First-principles data

CdSnSSe (Pmm2) / r²SCAN (remark: doubtful: it includes the strain energy of another functional's geometry) / E_f -0.43 eV per atom